DFT results

Crystal, System, Functional, Remark, Segregation energy from the same sort of site in bulk Al3Sc (negative if bound) (most stable site) [eV]
Ru substituting for Al at the Σ5 (210)[001] symmetric tilt grain boundary in L12 Al3Sc, 0.89 solute atoms per nm², PBEsol, not checked against measurements, -0.88